First-principles data

DD-PBE0 on HSE06 geometries predicts that the V$_\text{O}$–V$_\text{In}$ complex in IGZO (InGaZnO$_{4}$) (No. 10) (Ga and Zn ordered in rows, charge 0, spin 1/2, on the In site with 6 O at a mean 2.19 Å and the O site with 3 In and 1 Zn at a mean 2.12 Å, about Cs symmetry, nucleus: In with 6 O at 2.09 to 2.26 Å, 2.22 Å from the atom with the most spin, mean of 2 alike) has a ¹¹⁵In nuclear quadrupole coupling constant of 155 MHz and a Voronoi spin population of the atom of -0.005 electrons.

r2SCAN on HSE06 geometries predicts that Ca$_\text{In}$ in bixbyite indium(III) oxide (No. 206) (charge 0, spin 1/2, on the In site with 6 O at a mean 2.18 Å, about C1 symmetry, nucleus: In with 6 O at 2.12 to 2.24 Å, 2.23 Å from the atom with the most spin) (remark: a lower, rearranged state exists) has a ¹¹⁵In nuclear quadrupole coupling constant of 163 MHz and a Voronoi spin population of the atom of -0.006 electrons.